Within DFT-r2SCAN, tetragonal AuSc2YN [P4/mmm, No. 123] is found to have a number of electrons in occupied 4d states per Y atom of 2.1, an yttrium 4d band centre (filled states only, Fermi level at zero) of -2.42 eV, a number of electrons in occupied 3d states per Sc atom of 1.7, a scandium 3d band centre (filled states only, Fermi level at zero) of -2.15 eV, a number of electrons in occupied 5d states per Au atom of 9.5 and a gold 5d band centre (filled states only, Fermi level at zero) of -4.66 eV. Within DFT-r2SCAN, tetragonal MoTi2Ge [P4/mmm, No. 123] is found to have a color coordinate L* of 80, an a* value of 0.00, a CIELAB b* of 3 and a C*ab of 3. Within DFT-r2SCAN, Sc5Al2Bi2 [Cmce] is found to have a color coordinate L* of 69, an a* value of 2, a CIELAB b* of 1 and a C*ab of 2. monoclinic NiB12H12 [C2/c, No. 15] was studied in r2SCAN+rVV10 shifted to the HSE06 gap, where its photon energy hν at the 1 per micron onset of direct absorption equals 3.70 eV, its computed excess of the optical onset over the energy gap equals 0.16 eV, its photon energy hν at the 10 per micron onset of direct absorption equals 4.31 eV, its 589 nm absorption coefficient due to k-conserving transitions equals 0.00 per μm and its maximum theoretical PV efficiency for a 0.5-micrometer-thick absorber (direct absorption only) equals 0.4 %.